## hydroxylated wurtzite ZnO(10-10) with 3.0 on-top OH, 3.0 μ-OH and 3.0 H2O per square nanometre, Sn atom (in C6H18N3Sn; bonded to 3 N, and to 2 O of the surface) of the adsorbed product of the step O-H* + Sn(NMe2)4 → O-Sn(NMe2)3* + HNMe2, coverage 0.75 per nm²
PBEsol ΔSCF on r²SCAN+rVV10 geometries results
remark: not checked against measurements; the product may have lower forms
Sn 3d5/2 binding-energy shift from the gas-phase Sn(NMe2)4 reference (Sn bonded to 4 N): -0.56 eV